DFT results

formula; symmetry; method; remark; directionally averaged hole effective mass (harmonic mean) [mₑ]
SrAg2S2; I4/mmm; WC; doubtful; 0.574